First-principles data

r2SCAN+rVV10 run on monoclinic AcTe3S in No. 11 finished: hyperbolic window width ΔE = 2.20 eV, C*ab = 4, L* colour parameter = 77, color coordinate a* = 0.00, yellowness (b*) = 4, smallest principal value of ħω_p = 0.12 eV